DFT results

amorphous Si:H at 10 at.% H concentration (cell composition H$_{12}$Si$_{108}$), over 5 supercells of 120 atoms each | r2SCAN+rVV10 (remark: a learned potential made the glass) | density: 2.16 g/cm³
Al+W co-substituted Hf$_{0.5}$Zr$_{0.5}$O$_2$ with the tetragonal P42/nmc structure (cation-site fractions: 6.25% Al, 3.12% W), zero pressure, one Zr$_{15}$Hf$_{14}$Al$_2$WO$_{64}$ SQS | r2SCAN+rVV10 (remark: the tetragonal cell is distorted, and is tetragonal only on average) | density: 7.975 g/cm³
polar orthorhombic (Pca21) Hf$_{0.5}$Zr$_{0.5}$O$_2$ with Ba on 6.25% of the cation sites and compensating vacancies on 3.12% of the O sites, (111) growth plane, +2% biaxial strain, disorder represented by a single quasi-random Hf$_{15}$Zr$_{15}$Ba$_2$O$_{62}$ supercell | r2SCAN+rVV10 (remark: the polar phase is strongly distorted) | density: 7.958 g/cm³ | effective polar phonon frequency: 256 cm-1
Al3Li (Pm-3m), randomly placed Al atoms on Li sites, 5.8 per 100 lattice sites, or 23% of the Li sites | GGA-PBEsol | density: 2.38 g/cm³ | volume change from the perfect crystal with as many sites (uncertain by 0.5 points or more): 1.0 %
polar orthorhombic (Pca21) HfO2 with Zr on 75% of the cation sites, with the dopants filling adjacent cation planes in turn, normal to the polar phase's c axis, stress-free, Zr24Hf8O64 cell | r2SCAN+rVV10 | density: 7.148 g/cm³ | effective polar phonon frequency: 309 cm-1
B-doped wurtzite GaN with B on 8.33% of cation sites, (0001) growth plane, -2% biaxial strain, disorder represented by a single quasi-random Ga$_{44}$B$_4$N$_{48}$ supercell | r2SCAN+rVV10 | density: 6.265 g/cm³ | effective polar phonon frequency (perpendicular to c): 602 cm-1 | effective polar phonon frequency (along c): 552 cm-1
La-doped wurtzite Al$_{0.75}$Sc$_{0.25}$N with La on 12.5% of cation sites, zero pressure, one Al$_{30}$Sc$_{12}$La$_6$N$_{48}$ SQS | r2SCAN+rVV10 | density: 4.002 g/cm³ | effective polar phonon frequency (perpendicular to c): 515 cm-1 | effective polar phonon frequency (along c): 431 cm-1
wurtzite AlN with a La cation site fraction of 16.7% and every dopant column along c fully occupied, no external stress, supercell composition Al$_{40}$La$_8$N$_{48}$ | r2SCAN+rVV10 | density: 4.194 g/cm³ | effective polar phonon frequency (perpendicular to c): 512 cm-1 | effective polar phonon frequency (along c): 495 cm-1
TiSi$_2$ (titanium silicide) (Fddd), randomly distributed O interstitials, 2.9 defects per 100 lattice sites | GGA-PBEsol (remark: the interstitials may not be on their most stable site) | density: 4.16 g/cm³ | volume change from the perfect crystal with as many sites (uncertain by 0.5 points or more): 1.9 %
solid Zr(hmds)2Cl2, molecular crystal, space group P212121, 4 formula units per primitive cell, hypothetical packing copied from the Ti analogue | rev-vdW-DF2 (remark: the real compound may be bridged, and far less volatile) | density: 1.307 g/cm³ | shortest lattice constant: 12.572 Å | middle lattice constant: 13.259 Å | longest lattice constant: 14.717 Å
Pd$_{78}$Cu$_6$Si$_{16}$, amorphous phase, nspin = 1 | PBEsol on rescaled r2SCAN cells (remark: not checked against measurements; a learned potential made the glass) | density: 10.54 g/cm³
RuAl (Pm-3m), randomly placed W atoms on Al sites, 2.8 per 100 lattice sites, or 6% of the Al sites | GGA-PBEsol | density: 8.56 g/cm³ | volume change from the perfect crystal with as many sites (uncertain by 0.5 points or more): 0.7 %